| crystal | system | functional | remark | result |
|---|---|---|---|---|
| amorphous In-Ga-Zn-O (In:Ga:Zn = 4:1:1) | O atom (bonded to 2 In and 1 Ga; 3.58 Å from the defect) at an O vacancy (charge +2; the missing O was bonded to 3 In and 1 Ga; nearest metals In at 2.2 Å, In at 2.4 Å, Ga at 2.6 Å, In at 2.8 Å and In at 3.8 Å) | HSE06 on r²SCAN geometries | such values missed their lab check; a learned potential made the glass | ¹⁷O quadrupolar coupling constant C_Q 5.21 MHz |
| amorphous InGaZnO4 generated with a cooling rate of 3 K/ps | O atom (bonded to 3 In and 1 Ga; 3.07 Å from the defect) at an O vacancy holding one H (charge +1; as H on metal; the missing O was bonded to 3 In; nearest metals In at 1.9 Å, In at 2.2 Å, In at 2.3 Å, Ga at 2.9 Å and Ga at 3.5 Å) | DFT-r2SCAN | such values missed their lab check; a learned potential made the glass | ¹⁷O quadrupolar coupling constant C_Q 1.79 MHz; ηQ 0.85 |
| amorphous In-Ga-Zn-O (In:Ga:Zn = 2:1:2) | O atom (bonded to 2 In and 2 Zn; 2.45 Å from the defect) at an O vacancy holding one H (charge -1; as H on metal; the missing O was bonded to 3 In and 1 Ga; nearest metals Ga at 1.6 Å, In at 2.2 Å, In at 2.4 Å, In at 2.5 Å and Ga at 3.4 Å) | DFT-r2SCAN | such values missed their lab check; a learned potential made the glass; the structure isn't a minimum in HSE06; it may ionize in a larger cell; metals trap two of the electrons, and in HSE06 such forms are almost never as stable as charge +1 | ¹⁷O quadrupolar coupling constant C_Q 2.21 MHz; ηQ 0.60 |
| amorphous In-Ga-Zn oxide (In:Ga:Zn = 2:1:1) | O atom (bonded to 2 Ga and 2 Zn; 2.82 Å from the defect) at an O vacancy (charge +2; the missing O was bonded to 1 In and 2 Ga; nearest metals In at 2.0 Å, Ga at 2.6 Å, Ga at 2.7 Å, Zn at 3.1 Å and Zn at 3.3 Å) | LAK on r²SCAN geometries | such values missed their lab check; a learned potential made the glass; the sign means little, as η is near 1 | ¹⁷O quadrupolar coupling constant C_Q 3.01 MHz |
| amorphous In-Ga-Zn-O (In:Ga:Zn = 4:2:3) | O atom (bonded to 1 In, 1 Ga and 1 Zn at 1.83 to 2.16 Å), pristine, quenched model 3 | LAK on r²SCAN geometries | such values missed their lab check; a learned potential made the glass | ¹⁷O quadrupolar coupling constant C_Q 2.61 MHz |
| Ga2O3 (amorphous) | O atom (neighbours Ga at 1.84 Å (which has 4 O), Ga at 1.87 Å (4 O), Ga at 2.08 Å (5 O); 3.33 Å from the defect) at an O vacancy (charge +2; the missing O was bonded to 3 Ga; nearest metals Ga at 2.2 Å, Ga at 2.3 Å, Ga at 2.7 Å, Ga at 3.3 Å and Ga at 3.8 Å) | LAK on r²SCAN geometries | such values missed their lab check; a learned potential made the glass | ¹⁷O quadrupolar coupling constant C_Q 5.02 MHz; ηQ 0.43 |
| amorphous In-Ga-Zn oxide (In:Ga:Zn = 3:1:2) | O atom (bonded to 2 In and 1 Ga; 3.12 Å from the defect) at an O vacancy holding one H (charge -1; as H on metal; the missing O was bonded to 3 In; nearest metals In at 1.5 Å, In at 2.2 Å, Ga at 2.5 Å, In at 2.7 Å and In at 3.5 Å) | DFT-r2SCAN | such values missed their lab check; a learned potential made the glass; it may ionize in a larger cell; metals trap two of the electrons, and in HSE06 such forms are almost never as stable as charge +1; includes a lasting rearrangement of the glass | ¹⁷O quadrupolar coupling constant C_Q 5.93 MHz; ηQ 0.10 |
| amorphous In-Ga-Zn-O (In:Ga:Zn = 10:1:1) | O atom (neighbours In at 2.09 Å (which has 5 O), In at 2.10 Å (5 O), In at 2.21 Å (6 O); 2.7 Å from the defect) at an O vacancy holding one H (charge +1; as H on metal; the missing O was bonded to 3 In and 1 Zn; nearest metals In at 2.1 Å, In at 2.2 Å, Zn at 2.4 Å, In at 2.8 Å and In at 3.4 Å) | DFT-r2SCAN | such values missed their lab check; a learned potential made the glass | ¹⁷O quadrupolar coupling constant C_Q 1.53 MHz; ηQ 0.27 |
| a-Ga-Zn-O (cation ratio Ga:Zn = 1:5) | O atom (bonded to 4 Zn; 3.80 Å from the defect) at interstitial H (charge +1; as a hydroxyl; nearest metals Ga at 2.3 Å, Zn at 2.6 Å, Ga at 2.7 Å, Zn at 2.9 Å and Zn at 3.1 Å) | LAK on r²SCAN geometries | such values missed their lab check; a learned potential made the glass | ¹⁷O quadrupolar coupling constant C_Q 2.61 MHz |
| amorphous In-Ga-Zn oxide (In:Ga:Zn = 1:4:1) | O atom (bonded to 2 Ga and 1 Zn at 1.83 to 2.06 Å), defect-free, quenched sample 1 | DFT-r2SCAN | such values missed their lab check; a learned potential made the glass | ¹⁷O quadrupolar coupling constant C_Q 4.20 MHz; ηQ 0.68 |
| amorphous In-Ga oxide (In:Ga = 1:1) | O atom (bonded to 3 Ga; 2.82 Å from the defect) at an O vacancy holding two H (charge 0; as two H on metals; the missing O was bonded to 2 In and 1 Ga; nearest metals Ga at 1.9 Å, In at 2.1 Å, In at 2.2 Å, Ga at 3.6 Å and In at 3.7 Å) | DFT-r2SCAN | such values missed their lab check; a learned potential made the glass | ¹⁷O quadrupolar coupling constant C_Q 6.39 MHz; ηQ 0.49 |
| amorphous In-Ga-Zn oxide (In:Ga:Zn = 5:1:3) | O atom (bonded to 3 In and 1 Zn; 3.14 Å from the defect) at interstitial H (charge -1; as H on metal; nearest metals In at 1.8 Å, In at 2.3 Å, In at 2.4 Å, Zn at 2.7 Å and In at 3.4 Å) | DFT-r2SCAN | such values missed their lab check; a learned potential made the glass; usually not the lowest form at this charge; includes a lasting rearrangement of the glass | ¹⁷O quadrupolar coupling constant C_Q 1.37 MHz; ηQ 0.60 |